{"formula": "methylated a-SiO2 (SiOCH model) with 2.8 Si-CH3 and 1.4 OH per nm²", "case": "reaction O-H* + Ru(tmm)(CO)3 → O-Ru(CO)3(tmm·H)* (Ru(tmm)(CO)3 = tricarbonyl(trimethylenemethane)ruthenium) at a full inhibitor layer of benzoic acid (bound by PhCOOH + OH* → C7H5O2* + H2O; 0.7 per nm²), in-plane cell area 1.45 nm², pressure of the gas 10 Pa", "xc": "transition-state theory on ωB97M-V//r2SCAN+rVV10", "remark": "not checked against measurements; one patch of a glass that a learned potential made; the slab may have a lower form; with estimated vibrations", "lg(k/s⁻¹) for the reaction starting from the adsorbed state, 250 °C": -6.6}